Calculated properties

VCo3 (R-3m), (0001) slab, 13.9 Å thick layer by GGA-PBEsol (remark: doubtful) -> magnetic moment per atom 0.31 μB per atom
Y2RhGa3 (P63/mmc), (10-10) slab, 14.2 Å thick layer by vdW-DF2 -> workfunction 3.45 eV
Li3OsO4 (C2/m), (010) slab, 4.3 Å thick layer by GGA-PBEsol (remark: not the ground state) -> workfunction 4.39 eV
CsPbBr3 (Cmcm), (100) slab, 8.9 Å thick layer by HSE06 hybrid DFT -> theoretical minimum direct band gap 3.576 eV
Zr5Ni4Al (P4/m), Nb substituting for Zr (4-fold site), 1 in 15 by r2SCAN meta-GGA -> density of electronic states g(E) within roughly 0.4 eV on either side of the Fermi level 0.731 states/eV per atom
NbV3N5 (Cm) by PET-MAD-S 1.6 (machine-learned potential) -> Voigt–Reuss–Hill shear modulus 115.7 GPa, polycrystalline Young's modulus (Hill) 279.5 GPa, highest phonon frequency at q = 0 for the cell used in the calculation 724.8 cm⁻¹, mixing energy relative to Nb4N5 and V4N5 in the I4/m structure 21.22 meV atom⁻¹, VRH Poisson's ratio 0.208, longitudinal acoustic velocity (polycrystalline average) 7.301 km s⁻¹
HfS (I41md), (110) slab, 3.6 Å thick layer by DFT-LDA (remark: doubtful: it includes the strain energy of another functional's geometry) -> surface energy σ 2.06 J/m2
zircon-type YCrO4, (110) slab, 10.0 Å thick layer by GAM -> workfunction 4.93 eV
TiNbCAs (P-6m2), Si_As (next to 6 Ti), 1 of 8 replaced by MACE-MPA-0 (machine-learned potential) -> energy of substitution 0.55 eV
Y3RuNi2 (P4/mmm) by r2SCAN meta-GGA -> heat of formation -0.37 eV atom⁻¹
FeGa (R-3m), Cr substituting for Fe (site 2 of 3), 1 in 13 by r2SCAN meta-GGA -> density of electronic states g(E) within roughly 0.4 eV on either side of the Fermi level 0.529 states/eV per atom, spin polarization near EF -29.42 %, net spin magnetic moment per cell 28.56 μ_B, max. atomic spin moment ms 2.639 μ_B
KCl2 (C2/m), (010) slab, 10.8 Å thick layer by r2SCAN meta-GGA -> conduction band minimum below the vacuum level 3.90 eV
AuAlS2 (C2/c) by PET-MAD-S 1.6 (machine-learned potential) -> Voigt–Reuss–Hill shear modulus 41.31 GPa, polycrystalline Young's modulus (Hill) 106.5 GPa, VRH Poisson's ratio 0.288, longitudinal acoustic velocity (polycrystalline average) 4.696 km s⁻¹, polycrystalline shear wave velocity 2.561 km s⁻¹, elastic-constant Debye temperature TD 318.8 K
HfZr3Sb2P2 (Cm) by GGA-PBEsol -> density of electronic states g(E) within roughly 0.4 eV on either side of the Fermi level 0.298 states/eV per atom
Sc2Bi2Sb2Te9 (Cm), two-dimensional (2D) nanosheet, 2 monolayers by r2SCAN+rVV10 -> theoretical VBM–CBM gap 0.92 eV
Ca2Pd3Sb (P63/mmc), (10-10) slab, 14.5 Å thick layer by HSE12s -> density of electronic states g(E) within roughly 0.2 eV on either side of the Fermi level 0.402 states/eV per atom